{"compound": "intermetallic TaZn3", "space_group": "P6_3/mmc", "method": "PET-MAD-S 1.6 (machine-learned potential)", "formation energy from the elements [eV atom⁻¹]": -0.06}